DFT results

| compound | case | functional | remark | longitudinal wave velocity along the c axis at constant electric displacement [km s⁻¹] |
|---|---|---|---|---|
| wurtzite ZnO with Li on 16.7% of the cation sites and B on 16.7% of the cation sites | stress-free, one quasi-random Zn32Li8B8O48 cell | DFT (LDA) | not checked against measurements | 5.87 |